Simulation summary

## monoclinic FeTi5Sn2O16 (space group C2/m, no. 12)
r²SCAN+U results
heat of formation: -2.7 eV atom⁻¹

## monoclinic thallium metaphosphate (space group P2_1/c, no. 14)
DFT-HSE06 results
heat of formation: -1.9 eV atom⁻¹

## K2ZrO2(O2) (space group P-1)
DFT-r2SCAN results
heat of formation: -2.3 eV atom⁻¹

## tetragonal NbReO6 (space group P-42_1m, no. 113)
r²SCAN+rVV10 results
heat of formation: -2.2 eV atom⁻¹

## rhombohedral Ni2Pt3 (space group R-3m, no. 166)
DFT-r2SCAN results
heat of formation: -0.1 eV atom⁻¹

## LiScS2 (space group R-3m)
DFT-r2SCAN results
heat of formation: -2.0 eV atom⁻¹

## monoclinic CaRh5In4 (space group C2/m, no. 12)
DFT-PBEsol results
heat of formation: -0.5 eV atom⁻¹

## Sc2WO6 (space group P312)
r²SCAN+U results
heat of formation: -3.1 eV atom⁻¹